DFT results

According to r²SCAN+rVV10, Ca2(CN2)Te (C2/m, no. 12) has a ΔEf of -1.31 eV/atom.

According to r²SCAN+D4, LiAlAsCl7 (P63mc, no. 186) has a ΔEf of -1.46 eV/atom.

According to PBE, ScZrGe2 (Amm2, no. 38) has a ΔEf of -0.82 eV/atom.

According to r2SCAN, ZrSe (P63/mmc, no. 194) has a ΔEf of -1.45 eV/atom.

At the r²SCAN+rVV10 level, Mg2AlV2O6 (C2/m, no. 12) shows a ΔEf of -2.83 eV/atom.

At the r2SCAN level, Cr3ReO8 (Cmmm, no. 65) shows a ΔEf of -2.15 eV/atom.

At the r²SCAN+rVV10 level, BaMnSb2 (I4/mmm, no. 139) shows a ΔEf of -0.81 eV/atom.

At the PBE level, KLi2FeO4 (I-42m) shows a ΔEf of -1.57 eV/atom.